* Pbcn-phase HfO$_2$ with Ti substituting 9.38% of the cations, fully relaxed, single Hf$_{29}$Ti$_3$O$_{64}$ SQS: r²SCAN (remark: not checked against measurements) relative energy with respect to the ferroelectric Pca2_1 phase -7.1 meV per formula unit
* tetragonal P42/nmc Hf$_{0.5}$Zr$_{0.5}$O$_2$ with Be substituting 3.12% of the cation sites and charge-compensating vacancies on 1.56% of the O sites, fully relaxed, single Zr$_{16}$Hf$_{15}$BeO$_{63}$ SQS: HSE06 on r2SCAN+rVV10 geometries (remark: the same calculation in r2SCAN+rVV10 missed its lab check) relative energy with respect to the ferroelectric Pca2_1 phase 20.5 meV per formula unit
* niobium and nitrogen co-doped monoclinic HfO$_2$ (P21/c) with cation-site and anion-site dopant fractions of 6.25% and 3.12% respectively, fully relaxed, single Hf$_{30}$Nb$_2$O$_{62}$N$_2$ SQS: HSE06 on r2SCAN+rVV10 geometries (remark: not checked against measurements) relative energy with respect to the ferroelectric Pca2_1 phase -77.5 meV per formula unit
* Hf$_{0.25}$Zr$_{0.75}$O$_2$ in the antipolar orthorhombic Pbca structure with a non-compensated O vacancy content of 4.69% (per O site), fully relaxed, single Zr$_{24}$Hf$_8$O$_{61}$ SQS: LDA (remark: not checked against measurements) relative energy with respect to the ferroelectric Pca2_1 phase -18.5 meV per formula unit
* gadolinium- and fluorine-doped tetragonal HfO$_2$ (space group P42/nmc) with Gd on 3.12% of the cation sites and F on 1.56% of the anion sites, fully relaxed, single Hf$_{31}$GdO$_{63}$F SQS: LDA (remark: the same calculation in r2SCAN+rVV10 missed its lab check) relative energy with respect to the ferroelectric Pca2_1 phase 65.2 meV per formula unit
* tetragonal (P42/nmc) HfO2 with Sn on 3.12% of the cation sites, stress-free, one quasi-random Hf31SnO64 cell: r²SCAN (remark: the same calculation in r2SCAN+rVV10 missed its lab check; the tetragonal cell has distorted in this method) relative energy with respect to the ferroelectric Pca2_1 phase 78.0 meV per formula unit
* Ti-doped m-ZrO$_2$ (P21/c), 6.25 cat% Ti, fully relaxed, single Zr$_{30}$Ti$_2$O$_{64}$ SQS: LDA (remark: not checked against measurements) relative energy with respect to the ferroelectric Pca2_1 phase -43.2 meV per formula unit
* ZrO$_2$, antipolar o-phase (Pbca), La on 6.25% of cation sites, 1.56% of O sites vacant for charge compensation and another 1.56% of O sites vacant without compensation, fully relaxed, single Zr$_{30}$La$_2$O$_{62}$ SQS: GGA-PBEsol (remark: not checked against measurements) relative energy with respect to the ferroelectric Pca2_1 phase -7.0 meV per formula unit
* Ca,W co-doped antipolar orthorhombic Pbca Hf$_{0.5}$Zr$_{0.5}$O$_2$ with 6.25% Ca and 6.25% W on the cation sites, fully relaxed, single Hf$_{14}$Zr$_{14}$Ca$_2$W$_2$O$_{64}$ SQS: r²SCAN (remark: not checked against measurements) relative energy with respect to the ferroelectric Pca2_1 phase -10.9 meV per formula unit
* antipolar orthorhombic (Pbca) HfO2 with Sc on 3.12% of the cation sites and Nb on 3.12% of the cation sites, stress-free, one quasi-random Hf30ScNbO64 cell: r2SCAN+rVV10 (remark: not checked against measurements) relative energy with respect to the ferroelectric Pca2_1 phase -19.3 meV per formula unit
* ZrO$_2$, antipolar o-phase (Pbca), Ge on 6.25% of cation sites, 1.56% of O sites vacant and uncompensated, fully relaxed, single Zr$_{30}$Ge$_2$O$_{63}$ SQS: GGA-PBEsol (remark: not checked against measurements) relative energy with respect to the ferroelectric Pca2_1 phase -4.0 meV per formula unit
* ZrO$_2$ in the monoclinic P21/c structure with 3.12% O-site vacancies, uncompensated, no external stress, supercell composition Zr$_{32}$O$_{62}$: r2SCAN+rVV10 (remark: not checked against measurements) relative energy with respect to the ferroelectric Pca2_1 phase -26.6 meV per formula unit
* aluminum and tantalum co-doped o-Hf$_{0.5}$Zr$_{0.5}$O$_2$ (Pbcn), dopant contents 6.25% Al and 6.25% Ta of cation sites, fully relaxed, single Hf$_{14}$Zr$_{14}$Al$_2$Ta$_2$O$_{64}$ SQS: r²SCAN (remark: not checked against measurements) relative energy with respect to the ferroelectric Pca2_1 phase 8.4 meV per formula unit
* antipolar orthorhombic (Pbca) ZrO2 with Ga on 6.25% of the cation sites and Ta on 6.25% of the cation sites, stress-free, one quasi-random Zr28Ga2Ta2O64 cell: r²SCAN (remark: not checked against measurements) relative energy with respect to the ferroelectric Pca2_1 phase 10.1 meV per formula unit
* monoclinic (P21/c) Hf$_{0.5}$Zr$_{0.5}$O$_2$ with Ga on 6.25% and Sc on 6.25% of cation sites and compensating vacancies on 3.12% of O sites, fully relaxed, single Hf$_{14}$Zr$_{14}$Ga$_2$Sc$_2$O$_{62}$ SQS: HSE06 on r2SCAN+rVV10 geometries (remark: not checked against measurements; a more distorted form of the stress-free polar phase is lower) relative energy with respect to the ferroelectric Pca2_1 phase -57.9 meV per formula unit
* nonpolar Pbcn phase of Hf$_{0.5}$Zr$_{0.5}$O$_2$ with 6.25% cation-site V and 3.12% anion-site N substitution, fully relaxed, single Hf$_{15}$Zr$_{15}$V$_2$O$_{62}$N$_2$ SQS: r2SCAN+rVV10 (remark: not checked against measurements) relative energy with respect to the ferroelectric Pca2_1 phase 60.6 meV per formula unit
* tetragonal (P42/nmc) ZrO2 with Ca on 3.12% of the cation sites and compensating vacancies on 1.56% of the O sites, stress-free, one quasi-random Zr31CaO63 cell: HSE06 on r2SCAN+rVV10 geometries (remark: the same calculation in r2SCAN+rVV10 missed its lab check) relative energy with respect to the ferroelectric Pca2_1 phase 19.9 meV per formula unit
* tetragonal (P42/nmc) ZrO2 with Cr on 6.25% of the cation sites and compensating vacancies on 1.56% of the O sites, stress-free, one quasi-random Zr30Cr2O63 cell: r²SCAN (remark: the same calculation in r2SCAN+rVV10 missed its lab check) relative energy with respect to the ferroelectric Pca2_1 phase 26.3 meV per formula unit
* monoclinic (P21/c) ZrO$_2$ with Al on 6.25% and Gd on 6.25% of cation sites and compensating vacancies on 3.12% of O sites, fully relaxed, single Zr$_{28}$Al$_2$Gd$_2$O$_{62}$ SQS: LDA (remark: not checked against measurements; a more distorted form of the stress-free polar phase is lower) relative energy with respect to the ferroelectric Pca2_1 phase -39.6 meV per formula unit
* monoclinic (P21/c) Hf$_{0.5}$Zr$_{0.5}$O$_2$ with Gd on 6.25% and Si on 3.12% of cation sites and compensating vacancies on 1.56% of O sites, fully relaxed, single Zr$_{15}$Hf$_{14}$Gd$_2$SiO$_{63}$ SQS: LDA (remark: not checked against measurements) relative energy with respect to the ferroelectric Pca2_1 phase -27.9 meV per formula unit
* vacancy-compensated Er-doped HfO$_2$ (monoclinic, P21/c) with 18.8% Er on cation sites and 4.69% vacancies on O sites, fully relaxed, single Hf$_{26}$Er$_6$O$_{61}$ SQS: HSE06 on r2SCAN+rVV10 geometries (remark: not checked against measurements; the polar phase is strongly distorted) relative energy with respect to the ferroelectric Pca2_1 phase -28.5 meV per formula unit
* ZrO$_2$, antipolar o-phase (Pbca), Ge on 3.12% of cation sites, 1.56% of O sites vacant and uncompensated, fully relaxed, single Zr$_{31}$GeO$_{63}$ SQS: r2SCAN+rVV10 (remark: not checked against measurements) relative energy with respect to the ferroelectric Pca2_1 phase -6.6 meV per formula unit
* monoclinic (P21/c) Hf0.5Zr0.5O2 with W on 6.25% of the cation sites and compensating vacancies on 3.12% of the cation sites, stress-free, one quasi-random Zr15Hf14W2O64 cell: r²SCAN (remark: not checked against measurements) relative energy with respect to the ferroelectric Pca2_1 phase -46.7 meV per formula unit
* antipolar Pbca phase of HfO$_2$ with 25% Ti substitution on the cation sublattice, fully relaxed, single Hf$_{24}$Ti$_8$O$_{64}$ SQS: GGA-PBEsol (remark: not checked against measurements) relative energy with respect to the ferroelectric Pca2_1 phase -9.3 meV per formula unit